DFT results

Within r²SCAN, C on O's site in bixbyite In2O3 in Ia-3 (charge +4) (remark: such values missed their lab check, which had only other elements; metastable, as the same atoms form a lower defect) is found to have an initial-state In 3d binding-energy shift from the perfect crystal (one atom 2.0 Å from the defect's centre) of 1.90 eV, an initial-state In 3d binding-energy shift from the perfect crystal (one atom 2.4 Å from the defect's centre) of 1.89 eV, an initial-state In 3d binding-energy shift from the perfect crystal (one atom 2.5 Å from the defect's centre) of 1.67 eV, an initial-state In 3d binding-energy shift from the perfect crystal (one atom 3.5 Å from the defect's centre) of 1.48 eV, an initial-state In 3d binding-energy shift from the perfect crystal (one atom 3.6 Å from the defect's centre, the 3rd highest in value of 3 sorts there) of 1.45 eV and an initial-state In 3d binding-energy shift from the perfect crystal (one atom 3.6 Å from the defect's centre, the 2nd highest in value of 3 sorts there) of 1.71 eV.